Simulation summary

VASP (PBEsol, Makov-Payne) predicts that threefold vacancy beside Sr in HfO2 at Δμ(O) = −1 eV has an energy depth of the first captured electron of 0.977 eV and an Eb of 1.79 eV. VASP (PBEsol) gives beryllium-doped GaAs with a dopant concentration of 10^16.1 cm⁻³, annealed at 400 °C after growth at 750 °C, an anion share of 0.2 and a hydrogen partial pressure of 10^−1 bar (remark: in holes, at the solubility limit) a log₁₀ of the upper limit on doping in cm⁻³ of 20.33. r2SCAN+rVV10 gives HgTiO3 [R-3c] an enthalpy of formation of -2.16 eV/atom. DFT-HSE06 predicts that BeAlB [F-43m] has a calculated Eg^dir of 2.94 eV.